DFT results

At the BEEF-vdW level, NbV6 in R-3 shows a V/N of 14.2 Å³/atom.

According to r²SCAN, InNaCs2Br6 in Fm-3m has a V/N of 34.9 Å³/atom.